Computed values

When tetragonal (P42/nmc) HfO2:Sr with Sr at a cation-site fraction of 6.25% and compensating V_O at an O-site fraction of 3.12% (zero stress, one Hf30Sr2O62 special quasirandom structure (SQS)) is calculated with HSE (remark: the same calculation in r2SCAN+rVV10 missed its lab check; the tetragonal cell is distorted, and is tetragonal only on average; linear only in small fields), the direction-averaged clamped-strain static permittivity is 28.7, the lowest principal static κ at fixed strain is 27.2, the intermediate principal value of the clamped static dielectric tensor is 28.6 and the largest eigenvalue of the static dielectric tensor at fixed strain is 30.2.
When 3.12 cat.% La + 3.12 cat.% Ga co-doped tetragonal Hf0.5Zr0.5O2 (P42/nmc) with compensating O vacancies on 1.56% of O sites (zero stress, one Hf15Zr15LaGaO63 special quasirandom structure (SQS)) is calculated with r²SCAN+rVV10 (remark: this method missed its lab check; the cell is held, and may deform if free; linear only in small fields), the direction-averaged clamped-strain static permittivity is 49.9, the lowest principal static κ at fixed strain is 20.9, the intermediate principal value of the clamped static dielectric tensor is 55.4 and the largest eigenvalue of the static dielectric tensor at fixed strain is 73.5.
When tetragonal (P42/nmc) HfO2 with C on 6.25% of the cation sites (stress-free, one quasi-random Hf30C2O64 cell) is calculated with GGA-PBEsol (remark: the same calculation in r2SCAN+rVV10 missed its lab check; the tetragonal cell is distorted, and is tetragonal only on average; the cell is held, and may deform if free), the direction-averaged clamped-strain static permittivity is 33.8, the lowest principal static κ at fixed strain is 23.0, the intermediate principal value of the clamped static dielectric tensor is 35.5 and the largest eigenvalue of the static dielectric tensor at fixed strain is 43.0.
We ran r²SCAN on polar orthorhombic (Pca21) HfO2 ((001) film at -2% biaxial strain) (remark: not checked against measurements) and found that its direction-averaged clamped-strain static permittivity is 20.0, its εzz^S (static, z along the film normal) is 20.9, its mean optical dielectric constant is 4.72, its static dielectric constant along the long a axis at fixed strain is 17.9, its κ along b (static, fixed strain) is 21.2 and its low-frequency dielectric constant along [001], the polar axis, at constant strain is 20.9.